Calculated properties

GaAlPSb (space group P3m1), (11-20) surface, 4.1 Å film
functional: PET-MAD-S 1.6 (machine-learned potential)
surface formation energy: 0.45 J/m2

ZrSiC2 (space group R3m), (11-20) surface, 6.6 Å film
functional: PBEsol
remark: doubtful: it includes the strain energy of another functional's geometry
surface formation energy: 1.65 J/m2

YNi2Si2 (space group I4/mmm, tetragonal), (100)-oriented surface, 4.0 Å thick layer
functional: PW91
remark: doubtful: it includes the strain energy of another functional's geometry
surface formation energy: 1.71 J/m2

Ru2NiAl3 (space group Cmmm, orthorhombic), (100)-oriented surface, 6.2 Å thick layer
functional: MACE-MPA-0 (machine-learned potential)
surface formation energy: 2.22 J/m2

orthorhombic platinum silicide (space group Pnma, orthorhombic), (100)-oriented surface, 5.6 Å thick layer
functional: LDA
remark: doubtful: it includes the strain energy of another functional's geometry
surface formation energy: 1.85 J/m2

MnP-type iridium monosilicide (space group Pnma, orthorhombic), (001)-oriented surface, 9.4 Å thick layer
functional: PBEsol
surface formation energy: 2.49 J/m2

B2 potassium chloride, (110)-oriented surface, 8.1 Å thick layer
functional: PBE+D4
surface formation energy: 0.27 J/m2
measured: KCl (Fm-3m): mean surface energy = 0.11 J/m² (298 K)

hexagonal lanthana, (10-11)-oriented surface, 11.8 Å thick layer
functional: PBEsol
surface formation energy: 1.25 J/m2

Si3CGe2 (space group P3m1), (11-20) surface, 5.4 Å film
functional: PBEsol
surface formation energy: 0.80 J/m2

Ga2AlN3 (space group P3m1, trigonal), (11-20)-oriented surface, 9.5 Å thick layer
functional: LDA
remark: doubtful: it includes the strain energy of another functional's geometry
surface formation energy: 2.24 J/m2

aluminum nitride (space group Fm-3m, cubic), (001)-oriented surface, 6.1 Å thick layer
functional: LDA
remark: doubtful: it includes the strain energy of another functional's geometry
surface formation energy: 1.71 J/m2

PtCu2 (space group C2/m, monoclinic), (100)-oriented surface, 4.0 Å thick layer
functional: PET-MAD-S 1.6 (machine-learned potential)
surface formation energy: 2.07 J/m2

lutetium nickel borocarbide (space group I4/mmm, tetragonal), (100)-oriented surface, 3.4 Å thick layer
functional: MACE-MPA-0 (machine-learned potential)
surface formation energy: 2.02 J/m2

ordered Mg0.75Cd0.25 (space group Pm-3m, cubic), (111)-oriented surface, 12.7 Å thick layer
functional: MACE-MPA-0 (machine-learned potential)
surface formation energy: 0.53 J/m2

L10 iron palladium, (110)-oriented surface, 3.8 Å thick layer
functional: PBE
surface formation energy: 1.73 J/m2

rock-salt AlAs (space group Fm-3m), (001) surface, 5.2 Å film
functional: LDA (VWN)
remark: doubtful: it includes the strain energy of another functional's geometry
surface formation energy: 0.55 J/m2